Task: estimate the HSE06 result for hexagonal CsY2InS4 (cesium yttrium indium sulfide) (P-6m2).
Answer: calculated lowest direct bandgap 2.88 eV and calculated band gap including spin-orbit coupling 2.22 eV